DFT results

[PBEsol+DMFT] Co₃Cu₂Ni (space group P4mm): calculated band gap = 0.0 eV
[PET-OMat-S (machine-learned potential)] Mg₂PdY₃ (space group P4/mmm): bulk modulus = 50 GPa
[GAM] CdPbHg6Se8 (space group Pm) (remark: doubtful: the gap is so narrow that the bands may be crossed or inverted): calculated smallest direct gap = 0.487 eV
[PET-OMat-S (machine-learned potential)] Au₃Ni₃Sn₂ (space group Pm): lowest optical phonon at the zone centre (negative if imaginary) = 29.44 cm⁻¹
[DFT-PBEsol] O₈Si₃Sn (space group C2): bulk modulus = 10 GPa
[GW (G₀W₀@r2SCAN)] MoO₆Sr₃ (space group C2/m), -0.75% [010] uniaxial strain: calculated smallest direct gap = 4.158 eV
[MACE-MPA-0+D3(BJ) (machine-learned potential)] BrI₂NbO (space group C2/m): volume = 30 Å³ per atom
[OFR2] Pt4AgPdPb2 (space group I4/mmm) (remark: doubtful: it includes the strain energy of another functional's geometry): formation energy = -0.1 eV per atom
[MACE-MPA-0 (machine-learned potential)] Ni3P (space group I-4), +1.2% uniaxial strain along [001]: energy relative to the unstrained cell = 0.686 meV/atom, uniaxial stress, positive in tension = 1.647 GPa
[DFT-HSE06] Al₃Co₃Li₃Nb₂Ta (space group Imm2), Imm2 atomic arrangement with 100% mixed pairs: calculated band gap = 1.1 eV
[DFT-PBEsol] YNaSn2S4 (space group P2/m): volume = 23 Å³ per atom
[MACE-MPA-0 (machine-learned potential)] YbPt5 (space group P6/mmm), +1.6% uniaxial strain along [0001]: volume = 19 Å³ per atom